Within r2SCAN, the silver magnesium indium telluride AgMg2InTe4 in I-4, tetragonal is found to have a crystallographic density Dx of 4.78 g cm⁻³, a formation energy ΔEcp relative to the most competing phases of 12 meV atom⁻¹ and an atomisation energy per atom of 2.93 eV atom⁻¹.

CsSbSe2 in P21/c, monoclinic was studied in r2SCAN+rVV10, where its crystallographic density Dx equals 4.87 g cm⁻³, its formation energy ΔEcp relative to the most competing phases equals -19 meV atom⁻¹ and its atomisation energy per atom equals 3.09 eV atom⁻¹. Measurements on it find a density of 4.92 g/cm³ (direct density measurement).

the actinium cobalt phosphide AcCo2P2 in I4/mmm, tetragonal was studied in r2SCAN, where its crystallographic density Dx equals 7.99 g cm⁻³, its formation energy ΔEcp relative to the most competing phases equals 26 meV atom⁻¹, its atomisation energy per atom equals 4.90 eV atom⁻¹ and its electronic density of states at the Fermi level N(EF) equals 0.59 per eV per atom.

Tl2BrF in I4/mcm, tetragonal was studied in r2SCAN+rVV10, where its crystallographic density Dx equals 7.88 g cm⁻³, its formation energy ΔEcp relative to the most competing phases equals 57 meV atom⁻¹ and its atomisation energy per atom equals 3.13 eV atom⁻¹.

Within r2SCAN+rVV10, the lanthanum tin antimonide La2SnSb3 in P-4m2, tetragonal is found to have a crystallographic density Dx of 6.97 g cm⁻³, a formation energy ΔEcp relative to the most competing phases of 133 meV atom⁻¹, an atomisation energy per atom of 4.28 eV atom⁻¹ and an electronic density of states at the Fermi level N(EF) of 0.69 per eV per atom.

MnBrCl in P21/c was studied in r2SCAN+rVV10, where its crystallographic density Dx equals 3.83 g cm⁻³, its formation energy ΔEcp relative to the most competing phases equals 4 meV atom⁻¹ and its atomisation energy per atom equals 3.53 eV atom⁻¹.

intermetallic Ba2ScRh3 in R-3m, rhombohedral was studied in r2SCAN, where its crystallographic density Dx equals 7.87 g cm⁻³, its formation energy ΔEcp relative to the most competing phases equals 189 meV atom⁻¹, its atomisation energy per atom equals 4.38 eV atom⁻¹ and its electronic density of states at the Fermi level N(EF) equals 0.55 per eV per atom.

Within r2SCAN, the magnesium rhodium antimonide MgRhSb in F-43m, cubic is found to have a crystallographic density Dx of 6.93 g cm⁻³, a formation energy ΔEcp relative to the most competing phases of 31 meV atom⁻¹, an atomisation energy per atom of 3.81 eV atom⁻¹ and an electronic density of states at the Fermi level N(EF) of 0.56 per eV per atom.

the lanthanum cobalt silicide LaCoSi in P4/nmm, tetragonal was studied in PBE, where its crystallographic density Dx equals 6.23 g cm⁻³, its formation energy ΔEcp relative to the most competing phases equals -72 meV atom⁻¹, its atomisation energy per atom equals 5.29 eV atom⁻¹ and its electronic density of states at the Fermi level N(EF) equals 0.45 per eV per atom.

Th5Ni4B5C5 in P4/n (no spin) was studied in r2SCAN, where its crystallographic density Dx equals 9.53 g cm⁻³, its atomisation energy per atom equals 6.68 eV atom⁻¹ and its electronic density of states at the Fermi level N(EF) equals 0.257 per eV per atom.

SnSi4O(AsO4)6 in R-3, rhombohedral was studied in r2SCAN, where its crystallographic density Dx equals 3.54 g cm⁻³, its formation energy ΔEcp relative to the most competing phases equals 22 meV atom⁻¹ and its atomisation energy per atom equals 4.92 eV atom⁻¹.

t-Na3SbS4 was studied in r2SCAN+rVV10, where its crystallographic density Dx equals 2.92 g cm⁻³, its formation energy ΔEcp relative to the most competing phases equals -20 meV atom⁻¹ and its atomisation energy per atom equals 3.26 eV atom⁻¹.

CaN in C2/m was studied in r2SCAN+rVV10, where its crystallographic density Dx equals 2.59 g cm⁻³, its formation energy ΔEcp relative to the most competing phases equals -13 meV atom⁻¹ and its atomisation energy per atom equals 4.41 eV atom⁻¹.

Within r2SCAN, the zinc tin fluoride ZnSnF4 in P213, cubic is found to have a crystallographic density Dx of 4.64 g cm⁻³, a formation energy ΔEcp relative to the most competing phases of 70 meV atom⁻¹ and an atomisation energy per atom of 3.80 eV atom⁻¹.

the lanthanum yttrium aluminum oxide LaYAl2O6 in Pmc21, orthorhombic was studied in r2SCAN, where its crystallographic density Dx equals 5.94 g cm⁻³, its formation energy ΔEcp relative to the most competing phases equals 10 meV atom⁻¹ and its atomisation energy per atom equals 6.85 eV atom⁻¹.

the radium rhodium silicide RaRh2Si2 in I4/mmm, tetragonal was studied in PBE, where its crystallographic density Dx equals 7.44 g cm⁻³, its atomisation energy per atom equals 5.16 eV atom⁻¹ and its electronic density of states at the Fermi level N(EF) equals 0.28 per eV per atom.

chalcopyrite CdGeP2 in I-42d, tetragonal was studied in r2SCAN+rVV10, where its crystallographic density Dx equals 4.62 g cm⁻³, its formation energy ΔEcp relative to the most competing phases equals -24 meV atom⁻¹ and its atomisation energy per atom equals 3.28 eV atom⁻¹. When it is measured, the density is 4.48 g/cm³ (chalcopyrite).

Within r2SCAN, the lanthanum iridium silicide LaIrSi2 in Cmcm, orthorhombic is found to have a crystallographic density Dx of 8.27 g cm⁻³, a formation energy ΔEcp relative to the most competing phases of -4 meV atom⁻¹, an atomisation energy per atom of 6.10 eV atom⁻¹ and an electronic density of states at the Fermi level N(EF) of 0.47 per eV per atom.

the gallium aluminum tungsten oxide GaAlWO6 in P-421m, tetragonal was studied in r2SCAN+rVV10, where its crystallographic density Dx equals 7.01 g cm⁻³, its formation energy ΔEcp relative to the most competing phases equals 15 meV atom⁻¹ and its atomisation energy per atom equals 6.14 eV atom⁻¹.

Within r2SCAN, intermetallic VNi6Al in Fm-3m, cubic is found to have a crystallographic density Dx of 8.21 g cm⁻³, a formation energy ΔEcp relative to the most competing phases of 32 meV atom⁻¹, an atomisation energy per atom of 4.84 eV atom⁻¹ and an electronic density of states at the Fermi level N(EF) of 0.39 per eV per atom.

Within r2SCAN+rVV10, the thallium mercury chloride TlHgCl3 in Pnma, orthorhombic is found to have a crystallographic density Dx of 6.34 g cm⁻³, a formation energy ΔEcp relative to the most competing phases of -15 meV atom⁻¹ and an atomisation energy per atom of 2.43 eV atom⁻¹.

the hafnium gallium carbide Hf4Ga2C3 in P-3m1, trigonal was studied in r2SCAN, where its crystallographic density Dx equals 10.97 g cm⁻³, its formation energy ΔEcp relative to the most competing phases equals 93 meV atom⁻¹, its atomisation energy per atom equals 6.80 eV atom⁻¹ and its electronic density of states at the Fermi level N(EF) equals 0.47 per eV per atom.

wulfenite (PbMoO4) in I41/a was studied in r2SCAN+rVV10, where its crystallographic density Dx equals 6.92 g cm⁻³, its formation energy ΔEcp relative to the most competing phases equals -95 meV atom⁻¹ and its atomisation energy per atom equals 5.42 eV atom⁻¹. In experiments on PbMoO4 (I41/a), the density is 6.8 g/cm³ (wulfenite, specific gravity).

intermetallic NpCu4Al8 in I4/mmm, tetragonal was studied in r2SCAN, where its crystallographic density Dx equals 6.01 g cm⁻³, its formation energy ΔEcp relative to the most competing phases equals -30 meV atom⁻¹, its atomisation energy per atom equals 4.07 eV atom⁻¹ and its electronic density of states at the Fermi level N(EF) equals 0.23 per eV per atom.